one Ta atom on unsupported monolayer 1H-MoS$_{2}$ with a 21.8° tilt boundary of pentagon-heptagon pairs, S-S bonded by rev-vdW-DF2 on r2SCAN+rVV10 geometries (remark: the same calculation in r2SCAN+rVV10 missed its lab check) => −ΔE$_{ads}$ at the most stable site, relative to the free atom 9.74 eV, energy of the lowest-energy site referenced to the adatom on the pristine sheet -6.57 eV
amorphous In$_{2}$O$_{3}$, In atom (bonded to 5 O at 2.05 to 2.30 Å), no defects, quench #3 by LAK on r2SCAN geometries (remark: such values missed their lab check, which had only other elements; a learned potential made the glass) => C_Q (e²qQ/h) of ¹¹⁵In -252 MHz
amorphous InGaZnO$_{4}$, O atom (bonded to 1 In, 1 Ga and 2 Zn; 2.81 Å from the defect) at an O vacancy (charge +2; the missing O was bonded to 3 In and 1 Zn; nearest metals In at 2.2 Å, Zn at 2.3 Å, In at 2.4 Å, In at 2.6 Å and Ga at 3.1 Å) by LAK on r2SCAN geometries (remark: such values missed their lab check; a learned potential made the glass) => oxygen-17 quadrupolar coupling C_Q -2.73 MHz
Si(111), with one H on each top Si atom, etch step (*Si)3Si• + HBr(g) → (*Si)3SiBr + H(g) (the dangling bond taking Br from HBr), 1.15 nm² cell by r2SCAN+rVV10 (remark: its k-points omit Γ, so the gap may be too wide) => vacuum-referenced energy of the slab's lowest unoccupied state after reaction and desorption of any volatile product -3.82 eV
amorphous SiO2 with 4.1 OH per nm², reaction O-H* + O-Hf(OH)3* → (O)2Hf(OH)2* + H2O (condensation; following O-H* + HfCl4 → O-HfCl3* + HCl and then O-HfCl3* + H2O → O-HfCl2(OH)* + HCl and then O-HfCl2(OH)* + H2O → O-HfCl(OH)2* + HCl and then O-HfCl(OH)2* + H2O → O-Hf(OH)3* + HCl; the grafted Hf is bonded to one O and one OH of the surface), 1.45 nm² cell by rev-vdW-DF2//r2SCAN+rVV10 (remark: not checked against measurements; may be largely strain; one patch of a glass that a learned potential made) => E$_{act}$ 0.45 eV, energy barrier of the reverse surface reaction, from adsorbed products 0.43 eV, maximum uphill energy along the full pathway through desorption, from any state to any later one 0.45 eV
the aqueous cleavage of the Si-Si bond of SiH-Si across the dimer of a nine-atom cage cut from Si(100) and capped with H (a cluster model of silicon) by OH⁻, 3 further explicit waters, etchant at 1 mol/L, associative path by LC-ωPBE-D3(BJ)/SMD//B3LYP-D4 (remark: this method missed its lab check; the change with temperature is unreliable) => common logarithm of the transition-state theory (TST) rate per bond per second in 1 molar etchant at 80 °C 2.1
aqueous [Zn(C4H5NO4)(H2O)3], octahedral, singlet, ligand bound by 1 amine N and 2 carboxyl O; ligand, in any protonation state: iminodiacetate by B3LYP-D4/C-PCM with 12 explicit outer waters => average Zn–O(carboxyl) bond length 2.112 Å, ⟨r(Zn–N_amine)⟩ 2.194 Å, average Zn–O distance to the coordinated water molecules 2.129 Å, number of hydrogen bonds donated to outer-sphere water molecules 6, number of hydrogen bonds donated to the solute by outer-shell water molecules 5
amorphous In-Ga-Zn oxide (In:Ga:Zn = 3:1:2), H atom (of a hydroxyl; nearest O at 0.978 and 1.82 Å; its O has Zn at 2.00 Å (which has 4 O), In at 2.10 Å (5 O), Zn at 2.47 Å (4 O)) at interstitial H (charge -1; as a hydroxyl; nearest metals In at 2.4 Å, In at 2.5 Å, Ga at 2.6 Å, Zn at 2.7 Å and Zn at 2.8 Å) by HSE06 on r2SCAN geometries (remark: such values missed their lab check, which had only other elements; a learned potential made the glass; metals trap two of the electrons, and in HSE06 such forms are almost never as stable as charge +1) => ²H quadrupolar coupling constant (C_Q) 0.249 MHz, asymmetry parameter η of the electric field gradient tensor 0.14
the reaction Ru(acac)3* → Ru(CH3C(O)CHC(CH2)O)(acac)2* + H* on Ru(10-15), acac: acetylacetonate by r2SCAN+rVV10//rev-vdW-DF2 (remark: this method puts whole depositions too far uphill) => surface reaction energy ΔE, each adsorbate in its own cell -0.89 eV
β-Si3N4(0001) with 6.0 OH and 6.0 NH per nm², reaction O-H* + HfCpCl3 → O-HfCl3* + CpH (HfCpCl3 = trichloro(cyclopentadienyl)hafnium), 1.50 nm² cell, gas at 10 Pa by transition-state theory on r2SCAN+rVV10 (remark: this method missed its lab check on sticking probabilities; includes a surface proton's move; the slab has a lower form; with estimated vibrations) => log₁₀ of the net reaction rate per surface site (s⁻¹) at 150 °C, side reactions ignored -7.6, log₁₀ of the net reaction rate per surface site (s⁻¹) at 250 °C, side reactions ignored -6.5, log₁₀ of the net reaction rate per surface site (s⁻¹) at 350 °C, side reactions ignored -5.8, log₁₀ of the net reaction rate per surface site (s⁻¹) at 450 °C, side reactions ignored -5.2
shorted capacitor of monoclinic (P21/c) HfO2 (001) between Si-ended CoSi2(001) electrodes, 8 cation planes thick, clamped to the polar phase's lattice, twofold axis a along the polar phase's long axis, fluorite-type CoSi2 strained to fit the film, abrupt single-domain model, at the narrower of its two interfaces by r2SCAN+rVV10 (remark: not checked against measurements; the electrode is strained by up to 5.6%) => distance along the interface normal from the film's last cations to the 1st electrode layer 2.61 Å, buckling Δz of the first electrode plane 0.14 Å, net Bader charge on the half of the electrode adjacent to the interface 2.60 e/nm², average net charge on the film's outermost oxygen atoms from Bader analysis -1.48 e, furthest extent of the film's oxygen beyond its last cation layer towards the electrode 0.99 Å
near-interface V_N, Si$_{3}$N$_{4}$ on the polar faces of Al$_{0.25}$Ga$_{0.75}$N, 1.2 Å into the amorphous Si3N4 from interface 1, the metal face, (0001), of Al0.25Ga0.75N against Si3N4, total charge +2, reaction: H in the N vacancy → the vacancy + H on a nearby anion by HISS (remark: one path at one site in one model; a higher saddle may be missing; more than one step, with one saddle converged; not checked against measurements) => forward activation energy 2.63 eV
A-type La$_{2}$O$_{3}$, H in an interstitial position neighboring H in an interstitial position, ground-state configuration in each charge state by DD-r2SCAN (remark: the pair may not be bound; not checked against measurements) => minimum eigenvalue of the elastic dipole tensor P(q = -2), electron chemical potential at the VBM (positive for a defect that expands the host) 1.7 eV, elastic dipole P$_{mid}$ (intermediate eigenvalue, positive for outward expansion of the crystal), charge -2, E$_{F}$ = VBM 10.3 eV, P$_{1}$ in the -2 charge state for E$_{F}$ = E$_{v}$ (elastic dipole principal values ordered P$_{1}$ ≥ P$_{2}$ ≥ P$_{3}$, positive for dilatation of the crystal) 11.8 eV
scission of surface-bound CHC into surface-bound CH and a carbon adatom on Rh(211) by optB88-vdW//rev-vdW-DF2 (remark: the same calculation in rev-vdW-DF2 missed its lab check) => activation energy from the adsorbed reactant 1.52 eV
clean (110) surface of tungsten, bis(diethylamino)silane adsorbed, surface cell area 1.13 nm² by r2SCAN+rVV10 (remark: crowded by its periodic images) => closest Si···W contact, Si of the molecule to W of the surface 2.54 Å, closest H···W contact, H of the molecule to W of the surface 1.81 Å, closest N···W contact, N of the molecule to W of the surface 2.34 Å, maximum Si-H bond elongation upon adsorption 14 %, total Bader charge of the adsorbed molecule -0.63 e
interstitial O near the a-HfO$_{2}$/a-In$_{3}$GaZn$_{2}$O$_{8}$ interface, 5.8 Å into the amorphous In3GaZn2O8 from interface 2, bonded to 1 O at charge +2, bonded to 1 Ga + 2 In + 1 Zn at charge -2 by TASK (remark: one site in one model; the glass itself may hold the carrier; includes a wider rearrangement of the stack; the defect moves or rebonds away from this site; not converged with the cell's size; the same calculation in HSE06 missed its lab check) => +2/0 CTL referenced to the VBM of amorphous In$_{3}$GaZn$_{2}$O$_{8}$ 0.15 eV